First-principles data

Formula; Symmetry; Case; Method; Remark; Solute-vacancy binding energy (positive if they attract) [eV]
NbAl3; I4/mmm; Au migration by the vacancy mechanism, on Al's site, paired with a vacancy of Al; optB86b-vdW on r2SCAN geometries; not checked against measurements; -0.15
TaN; P-62m; Pd migration by the vacancy mechanism, on Ta's site, paired with a vacancy of Ta; optB86b-vdW on r2SCAN geometries; "not checked against measurements; may not be converged with the cell's size"; 0.09
TiSi2; Cmcm; Fe migration by the vacancy mechanism, on Ti's site, paired with a vacancy of Ti, axes a < c < b; optB86b-vdW on r2SCAN geometries; not checked against measurements; 0.07
cubic PtAl2 (platinum dialuminide); Fm-3m; vacancy-assisted antimony migration, on Al's site, paired with a vacancy of Al; r²SCAN; not checked against measurements; 0.38